Computed values

Task: estimate the r2SCAN result for InNi2Ba in Pmma, No. 51.
Answer: ω_p 3.70 eV, Fermi velocity v_F (rms) 3.87 ×10⁵ m/s, ρλ 14.9 ×10⁻¹⁶ Ω m², plasma frequency along the direction where it is lowest 3.42 eV, largest principal plasma frequency 4.14 eV and ρ × λ (best axis) 12.0 ×10⁻¹⁶ Ω m²

Task: estimate the r2SCAN result for D022-Ga3Ti.
Answer: ω_p 4.83 eV, Fermi velocity v_F (rms) 6.49 ×10⁵ m/s, ρλ 14.3 ×10⁻¹⁶ Ω m², plasma frequency along the direction where it is lowest 4.49 eV, largest principal plasma frequency 4.98 eV and ρ × λ (best axis) 13.9 ×10⁻¹⁶ Ω m²

Task: estimate the r2SCAN result for AlPdSc2 in P4/mmm, No. 123.
Answer: ω_p 3.95 eV, Fermi velocity v_F (rms) 5.26 ×10⁵ m/s, ρλ 17.3 ×10⁻¹⁶ Ω m², plasma frequency along the direction where it is lowest 3.55 eV, largest principal plasma frequency 4.64 eV and ρ × λ (best axis) 12.7 ×10⁻¹⁶ Ω m²

Task: estimate the r2SCAN result for Al2Zn in P-3m1, No. 164.
Answer: ω_p 11.09 eV, Fermi velocity v_F (rms) 14.6 ×10⁵ m/s, ρλ 6.15 ×10⁻¹⁶ Ω m², plasma frequency along the direction where it is lowest 10.83 eV, largest principal plasma frequency 11.57 eV and ρ × λ (best axis) 5.79 ×10⁻¹⁶ Ω m²

Task: estimate the r2SCAN result for Ga5Rh9Sr4 in R-3m, No. 166.
Answer: ω_p 3.25 eV, Fermi velocity v_F (rms) 3.64 ×10⁵ m/s, ρλ 19.9 ×10⁻¹⁶ Ω m², plasma frequency along the direction where it is lowest 2.83 eV, largest principal plasma frequency 3.97 eV and ρ × λ (best axis) 13.9 ×10⁻¹⁶ Ω m²

Q: What does r2SCAN give for CuPd5As in P4/mmm, No. 123?
A: The ω_p is 5.25 eV, the Fermi velocity v_F (rms) is 6.32 ×10⁵ m/s, the ρλ is 11.8 ×10⁻¹⁶ Ω m², the plasma frequency along the direction where it is lowest is 5.02 eV, the largest principal plasma frequency is 5.69 eV and the ρ × λ (best axis) is 9.77 ×10⁻¹⁶ Ω m².

Q: What does r2SCAN give for Ga2CaSr2Ge2 in Immm, No. 71?
A: The ω_p is 2.52 eV, the Fermi velocity v_F (rms) is 4.78 ×10⁵ m/s, the ρλ is 39.5 ×10⁻¹⁶ Ω m², the plasma frequency along the direction where it is lowest is 1.07 eV, the largest principal plasma frequency is 3.14 eV and the ρ × λ (best axis) is 24.1 ×10⁻¹⁶ Ω m².

Task: estimate the r2SCAN result for Al2Pt4MnMg in R-3m, No. 166.
Answer: ω_p 6.64 eV, Fermi velocity v_F (rms) 8.01 ×10⁵ m/s, ρλ 9.22 ×10⁻¹⁶ Ω m², plasma frequency along the direction where it is lowest 6.33 eV, largest principal plasma frequency 6.79 eV and ρ × λ (best axis) 8.89 ×10⁻¹⁶ Ω m²

Task: estimate the r2SCAN result for Y6Sc2Zn in P42/mnm.
Answer: ω_p 1.57 eV, Fermi velocity v_F (rms) 1.55 ×10⁵ m/s, ρλ 32.7 ×10⁻¹⁶ Ω m², plasma frequency along the direction where it is lowest 1.18 eV, largest principal plasma frequency 2.14 eV and ρ × λ (best axis) 18.9 ×10⁻¹⁶ Ω m²

Q: What does r2SCAN give for Rh5Zr3Si2 in P4/mbm, No. 127?
A: The ω_p is 3.92 eV, the Fermi velocity v_F (rms) is 3.89 ×10⁵ m/s, the ρλ is 14.1 ×10⁻¹⁶ Ω m², the plasma frequency along the direction where it is lowest is 1.96 eV, the largest principal plasma frequency is 6.19 eV and the ρ × λ (best axis) is 6.21 ×10⁻¹⁶ Ω m².

Q: What does r2SCAN give for ZrNbAl4 in F-43m?
A: The ω_p is 3.97 eV, the Fermi velocity v_F (rms) is 5.57 ×10⁵ m/s and the ρλ is 17.8 ×10⁻¹⁶ Ω m².

Q: What does r2SCAN give for Bi2Pt7PdP2 in I4/mmm, No. 139?
A: The ω_p is 4.17 eV, the Fermi velocity v_F (rms) is 4.74 ×10⁵ m/s, the ρλ is 15.4 ×10⁻¹⁶ Ω m², the plasma frequency along the direction where it is lowest is 2.87 eV, the largest principal plasma frequency is 4.68 eV and the ρ × λ (best axis) is 12.8 ×10⁻¹⁶ Ω m².